Calculated properties

Calculations on thermal atomic layer deposition of TiSi2 from Ti(CH3)Cl3 and then SiH3N(CH3)2 on the silicon-terminated C54-TiSi2(111) surface (doses: 10 Pa for 2 s then 100 Pa for 10 s, with 5 s purges) with a mean-field microkinetic model on optB88-vdW//rev-vdW-DF2 (worse than guessing on published processes) (remark: this model missed its lab check; the model has no sink for the precursor's carbon, so any that stays limits growth; saturation is unsure, as dense layers rebuild the surface; no growth of TiSi2, with solid C favoured; that may be false, as this functional puts deposition too far uphill; not yet steady) yield a net Si growth per cycle (400 °C) of 0.00 atoms/nm² and a net Ti growth per cycle (400 °C) of 0.00 atoms/nm².
Calculations on an O atom (neighbours Ga at 1.91 Å (which has 5 O), Ga at 1.93 Å (4 O), Ga at 1.94 Å (3 O); 2.9 Å from the defect) at an O vacancy holding one H (charge 0; as H on metal; the missing O was bonded to 3 Ga; nearest metals Ga at 1.7 Å, Ga at 2.0 Å, Ga at 2.2 Å, Ga at 3.0 Å and Ga at 3.4 Å) in a-Ga2O3 with HSE06 on r²SCAN geometries (remark: a learned potential made the glass; this form is never the stable one in HSE06) yield a net s spin on the atom (in its PAW sphere) of 0.011 electrons and a net p spin on the atom (in its PAW sphere) of 0.041 electrons.
Calculations on hexagonal PbTaSe2 (space group P-6m2, No. 187) (cell and coordinates from the r²SCAN meta-GGA) with LAK + Boltzmann transport with a constant relaxation time (remark: the same calculation in r2SCAN missed its lab check on Hall coefficients for a constant mean free path; the lattice has imaginary phonons at 295 K in one or more functionals; a component's sign depends on the scattering that is assumed; so anisotropic that a polycrystal's value can lie far from the mean) yield an ordinary weak-field Hall coefficient at 295 K (negative if electron-like) (field along a) of 1.49 ×10⁻¹⁰ m³/C, an ordinary weak-field Hall coefficient at 295 K (negative if electron-like) (field along c) of -0.653 ×10⁻¹⁰ m³/C and an ordinary weak-field Hall coefficient at 295 K (negative if electron-like) (averaged over directions) of 0.778 ×10⁻¹⁰ m³/C.
With ωB97M-V//ωB97X-D3(BJ), we obtain for gaseous GeI3 (name: triiodogermyl radical) a change in the cation's energy on relaxing from the neutral's geometry of -0.81 eV and a change in the anion's energy on relaxing from the neutral's geometry of -0.80 eV.
With DFT (r2SCAN), we obtain for Nb at the Σ13 (431)[-111] symmetric tilt grain boundary in bcc Mo (substituting for Mo 2.3 Å from the boundary plane, one solute atom per 1.01 nm²) (remark: this method missed its lab check) a segregation energy from a substitutional site in bulk Mo (negative if bound) of 0.13 eV.
Calculations on the CH2CHCHCHO adsorbate on Ir(211) with rev-vdW-DF2 yield a shortest bond from adsorbate C to surface Ir of 2.13 Å, a shortest bond from adsorbate O to surface Ir of 2.02 Å, a longest C-C bond length within the adsorbate of 1.45 Å and a C-O bond length within the adsorbate of 1.34 Å.
Calculations on a V_O defect decorated with H and F in the vicinity of the a-SiO2-on-a-InGaZnO4 interface (structural model 2) (d_int = 1.7 Å (in a-SiO2, from interface #1)) with DFT (r2SCAN) (remark: one site in one model; the defect moves or rebonds away from this site; this method missed its lab check) yield a O-H bond length (charge state +2) of 0.978 Å, a harmonic O-H stretch wavenumber (charge state +2) of 3580 cm-1, an anharmonic O-H stretch wavenumber (charge state +2) of 3389 cm-1, a harmonic O-D stretch wavenumber (charge state +2) of 2606 cm-1 and an anharmonic O-D stretch wavenumber (charge state +2) of 2505 cm-1.
With RPBE//rev-vdW-DF2, we obtain for the reaction Ru(tmm)(CO)3* → Ru(CO)3* + tmm* on Ru(0001) precovered with 3.1 tmm per nm² (1.59 nm² cell, tmm: trimethylenemethane) (remark: only an estimate, as no saddle converged; the reactant is unbound in this method, so this means little) an activation barrier from the adsorbed reactant of 5.64 eV.
Calculations on B on Si's site next to interstitial Cu in alpha-quartz SiO2 (space group P3221) (charge +1, spin 1/2, about C1 symmetry, nucleus: O with 2 Si at 1.65 to 1.66 Å, 2.44 Å from the atom with the most spin) with PBEsol on HSE06 geometries yield an isotropic ¹⁷O hyperfine coupling a of -23.9 MHz, an axial ¹⁷O hyperfine coupling b (A∥ = a + 2b) of -9.33 MHz, a quadrupole coupling eQVzz/h of ¹⁷O of -4.59 MHz and a net spin on the atom (in its Voronoi cell) of 0.054 electrons.
Calculations on intact adsorbed hexafluorobutadiene on clean Si(100)-p(2×2) surface with asymmetric dimers (adsorbate coverage of 0.85 per nm²) with r²SCAN on r²SCAN+rVV10 geometries yield a shift of the vacuum level by the adsorbate (relative to the adsorbate-free surface) of 0.82 eV.
Calculations on a shorted FeCAP made of (111)-oriented Pca21 Hf0.5Zr0.5O2 and Ru(0001) electrodes (6 cation planes thick, ordered alloy, hcp Ru strained to fit the film, abrupt single-domain model, polarization counted from cubic fluorite, with Nb in place of all the outermost cations and 1/2 O added for each outermost cation at its top interface) with LDA on r²SCAN+rVV10 geometries (remark: not checked against measurements) yield a difference between the polarities in the two interfaces' mean electron barrier (polarized up minus down) of 0.09 eV and an energy difference between the polarities (polarized up minus down) of -0.67 J/m².
With PBE0-D3(BJ)//ωB97X-D3(BJ), we obtain for I⁺ fragment ion production via e⁻ + MoI5 → MoI4 + I⁺ + 2e⁻ in the gas phase (remark: not checked against measurements; includes a large, rough spin-orbit shift) a thermochemical threshold energy at 0 K of 11.10 eV.